Computed values

formula  case  method  substitution energy [eV]
skutterudite iridium triphosphide  Sn_P defect, on 1 of 24 sublattice sites  PET-OMat-S (machine-learned potential)  1.9